* SrB2Se6 (Cmc2_1, orthorhombic): r²SCAN+rVV10 spontaneous electric polarisation (Ps) 8.2 μC/cm2, barrier height for polarisation switching, upper bound 4.7 meV/atom, polar double-well depth (upper bound) 4.7 meV/atom, upper bound on the ideal switching field 6.0 MV/cm, energy of the nonpolar reference structure relative to the polar phase 4.7 meV/atom
* K2CuP4O12 (Cc, monoclinic): DFT (r2SCAN) spontaneous electric polarisation (Ps) 2.0 μC/cm2, barrier height for polarisation switching, upper bound 11.7 meV/atom, polar double-well depth (upper bound) 11.7 meV/atom, upper bound on the ideal switching field 118 MV/cm, energy of the nonpolar reference structure relative to the polar phase 11.7 meV/atom
* CaBiO3 (R3, rhombohedral): DFT (r2SCAN) spontaneous electric polarisation (Ps) 61.2 μC/cm2, barrier height for polarisation switching, upper bound 51.2 meV/atom, polar double-well depth (upper bound) 26.3 meV/atom, upper bound on the ideal switching field 30.4 MV/cm, energy of the nonpolar reference structure relative to the polar phase 26.3 meV/atom
* NaCdPO4 (Pnma): DFT (r2SCAN) spontaneous electric polarisation (Ps) 0.0 μC/cm2
* Ca2MnAs2 (Cmc2_1, orthorhombic): DFT (r2SCAN) spontaneous electric polarisation (Ps) 12.3 μC/cm2, barrier height for polarisation switching, upper bound 89.7 meV/atom, polar double-well depth (upper bound) 89.7 meV/atom, upper bound on the ideal switching field 112 MV/cm, energy of the nonpolar reference structure relative to the polar phase 89.7 meV/atom
* Bi6MgO8(SO4)2 (C2, monoclinic): DFT (r2SCAN) spontaneous electric polarisation (Ps) 36.2 μC/cm2, barrier height for polarisation switching, upper bound 40.4 meV/atom, polar double-well depth (upper bound) 40.4 meV/atom, upper bound on the ideal switching field 20.4 MV/cm, energy of the nonpolar reference structure relative to the polar phase 40.4 meV/atom
* zirconium(IV) sulfide (P6_3mc, hexagonal): r²SCAN+rVV10 spontaneous electric polarisation (Ps) 0.0 μC/cm2, barrier height for polarisation switching, upper bound 4.2 meV/atom, polar double-well depth (upper bound) 4.2 meV/atom, energy of the nonpolar reference structure relative to the polar phase 4.2 meV/atom
* BaAl4S7 (Pmn21): DFT (r2SCAN) spontaneous electric polarisation (Ps) 47.6 μC/cm2, barrier height for polarisation switching, upper bound 95.7 meV/atom, polar double-well depth (upper bound) 95.7 meV/atom, upper bound on the ideal switching field 32.6 MV/cm, energy of the nonpolar reference structure relative to the polar phase 95.7 meV/atom
* CaLaAgF6 (P3, trigonal): DFT (r2SCAN) spontaneous electric polarisation (Ps) 5.0 μC/cm2, barrier height for polarisation switching, upper bound 0.2 meV/atom, polar double-well depth (upper bound) 0.2 meV/atom, energy of the nonpolar reference structure relative to the polar phase 0.2 meV/atom
* scandium niobate (Pnc2, orthorhombic): DFT (r2SCAN) spontaneous electric polarisation (Ps) 0.4 μC/cm2, barrier height for polarisation switching, upper bound 46.4 meV/atom, polar double-well depth (upper bound) 24.0 meV/atom, energy of the nonpolar reference structure relative to the polar phase 24.0 meV/atom
* C7H7CaNO6 (C2/c): r²SCAN+rVV10 spontaneous electric polarisation (Ps) 0.0 μC/cm2
* BiNi2ScO6 (R3, rhombohedral): r²SCAN+U spontaneous electric polarisation (Ps) 86.0 μC/cm2, barrier height for polarisation switching, upper bound 210 meV/atom, polar double-well depth (upper bound) 55.9 meV/atom, upper bound on the ideal switching field 111 MV/cm, energy of the nonpolar reference structure relative to the polar phase 55.9 meV/atom
* Mg2GaSbN4 (Pmn21): DFT (r2SCAN) spontaneous electric polarisation (Ps) 119 μC/cm2, barrier height for polarisation switching, upper bound 116 meV/atom, polar double-well depth (upper bound) 116 meV/atom, upper bound on the ideal switching field 31.0 MV/cm, energy of the nonpolar reference structure relative to the polar phase 116 meV/atom
* BiZn2ScO6 (R3, rhombohedral): DFT (r2SCAN) spontaneous electric polarisation (Ps) 59.3 μC/cm2, barrier height for polarisation switching, upper bound 18.9 meV/atom, polar double-well depth (upper bound) 18.9 meV/atom, upper bound on the ideal switching field 10.1 MV/cm, energy of the nonpolar reference structure relative to the polar phase 18.9 meV/atom
* LuBiO3 (C2/c): DFT (r2SCAN) spontaneous electric polarisation (Ps) 0.0 μC/cm2
* Na3P3O6N3H3·H2O (C2): DFT (r2SCAN) spontaneous electric polarisation (Ps) 5.6 μC/cm2, barrier height for polarisation switching, upper bound 5.6 meV/atom, polar double-well depth (upper bound) 5.6 meV/atom, upper bound on the ideal switching field 23.4 MV/cm, energy of the nonpolar reference structure relative to the polar phase 5.6 meV/atom
* Cu2Sc2O5 (Pna2_1, orthorhombic): DFT (r2SCAN) spontaneous electric polarisation (Ps) 0.0 μC/cm2, barrier height for polarisation switching, upper bound 10.9 meV/atom, polar double-well depth (upper bound) 10.9 meV/atom, energy of the nonpolar reference structure relative to the polar phase 10.9 meV/atom
* wurtzite MgSe (P63mc): r²SCAN+rVV10 spontaneous electric polarisation (Ps) 50.6 μC/cm2, barrier height for polarisation switching, upper bound 47.7 meV/atom, polar double-well depth (upper bound) 40.4 meV/atom, upper bound on the ideal switching field 20.1 MV/cm, energy of the nonpolar reference structure relative to the polar phase 40.4 meV/atom
* YAl2N3 (Cmc2_1, orthorhombic): DFT (r2SCAN) spontaneous electric polarisation (Ps) 97.6 μC/cm2, barrier height for polarisation switching, upper bound 158 meV/atom, polar double-well depth (upper bound) 158 meV/atom, upper bound on the ideal switching field 33.8 MV/cm, energy of the nonpolar reference structure relative to the polar phase 158 meV/atom
* ordered Mg0.125Cd0.875O (P3m1, trigonal): DFT (r2SCAN) spontaneous electric polarisation (Ps) 63.3 μC/cm2, barrier height for polarisation switching, upper bound 24.2 meV/atom, polar double-well depth (upper bound) -12.2 meV/atom, upper bound on the ideal switching field 9.6 MV/cm, energy of the nonpolar reference structure relative to the polar phase -12.2 meV/atom
* MgCrSF5 (P-1, triclinic): r²SCAN+U spontaneous electric polarisation (Ps) 0.0 μC/cm2
* LaBiAl2O6 (Imm2, orthorhombic): DFT (r2SCAN) spontaneous electric polarisation (Ps) 51.8 μC/cm2, barrier height for polarisation switching, upper bound 27.2 meV/atom, polar double-well depth (upper bound) 27.2 meV/atom, upper bound on the ideal switching field 12.1 MV/cm, energy of the nonpolar reference structure relative to the polar phase 27.2 meV/atom
* BiNi2InO6 (R3, rhombohedral): r²SCAN+U spontaneous electric polarisation (Ps) 87.2 μC/cm2, barrier height for polarisation switching, upper bound 225 meV/atom, polar double-well depth (upper bound) 70.6 meV/atom, upper bound on the ideal switching field 119 MV/cm, energy of the nonpolar reference structure relative to the polar phase 70.6 meV/atom
* AgCrSe2 (R3m): DFT (r2SCAN) spontaneous electric polarisation (Ps) 13.3 μC/cm2, barrier height for polarisation switching, upper bound 65.0 meV/atom, polar double-well depth (upper bound) 11.2 meV/atom, upper bound on the ideal switching field 106 MV/cm, energy of the nonpolar reference structure relative to the polar phase 11.2 meV/atom
* indium(III) sulfide (P6_1, hexagonal): r²SCAN+rVV10 spontaneous electric polarisation (Ps) 22.4 μC/cm2, barrier height for polarisation switching, upper bound 14.4 meV/atom, polar double-well depth (upper bound) 14.4 meV/atom, upper bound on the ideal switching field 6.4 MV/cm, energy of the nonpolar reference structure relative to the polar phase 14.4 meV/atom
* Eu2GeS4 (P2_1, monoclinic): DFT (r2SCAN) spontaneous electric polarisation (Ps) 14.3 μC/cm2, barrier height for polarisation switching, upper bound 6.7 meV/atom, polar double-well depth (upper bound) 6.7 meV/atom, upper bound on the ideal switching field 4.7 MV/cm, energy of the nonpolar reference structure relative to the polar phase 6.7 meV/atom
* NASICON Na4Zr2Si3O12: DFT (r2SCAN) spontaneous electric polarisation (Ps) 0.0 μC/cm2
* zinc(II) oxide (P6_3mc, hexagonal): DFT (r2SCAN) spontaneous electric polarisation (Ps) 87.2 μC/cm2, barrier height for polarisation switching, upper bound 265 meV/atom, polar double-well depth (upper bound) 265 meV/atom, upper bound on the ideal switching field 114 MV/cm, energy of the nonpolar reference structure relative to the polar phase 265 meV/atom
* CaY2SnO6 (R3, rhombohedral): DFT (r2SCAN) spontaneous electric polarisation (Ps) 77.3 μC/cm2, barrier height for polarisation switching, upper bound 111 meV/atom, polar double-well depth (upper bound) 40.6 meV/atom, upper bound on the ideal switching field 61.6 MV/cm, energy of the nonpolar reference structure relative to the polar phase 40.6 meV/atom
* BaSrZnAs2 (Cmc2_1, orthorhombic): r²SCAN+rVV10 spontaneous electric polarisation (Ps) 10.8 μC/cm2, barrier height for polarisation switching, upper bound 41.3 meV/atom, polar double-well depth (upper bound) 41.3 meV/atom, upper bound on the ideal switching field 29.5 MV/cm, energy of the nonpolar reference structure relative to the polar phase 41.3 meV/atom
* Gd3WO6(BO3) (P63): DFT (r2SCAN) spontaneous electric polarisation (Ps) 47.2 μC/cm2, barrier height for polarisation switching, upper bound 46.1 meV/atom, polar double-well depth (upper bound) 46.1 meV/atom, upper bound on the ideal switching field 21.8 MV/cm, energy of the nonpolar reference structure relative to the polar phase 46.1 meV/atom
* Ba5In4Te4S7 (Imm2, orthorhombic): r²SCAN+rVV10 spontaneous electric polarisation (Ps) 18.2 μC/cm2, barrier height for polarisation switching, upper bound 141 meV/atom, polar double-well depth (upper bound) 141 meV/atom, upper bound on the ideal switching field 64.7 MV/cm, energy of the nonpolar reference structure relative to the polar phase 141 meV/atom